First-principles data

Within r²SCAN on HSE06 geometries, the (Nb_Zr–N_O) defect complex in m-zirconium oxide (charge +1, spin 1/2, on the O site with 3 Zr at a mean 2.09 Å, about C1 symmetry, nucleus: Zr with 6 O at 2.06 to 2.25 Å and 1 N at 2.19 Å, 2.19 Å from the atom with the most spin) (remark: hardly checked against measurements for such a metal; this charge is never the stable one; the isotropic part is numerically unsure by about 3 MHz; the isotropic part lacks core polarization; in a test radical the isotropic part was over 25% off the all-electron value) is found to have an isotropic ⁹¹Zr hyperfine coupling a of 12.2 MHz.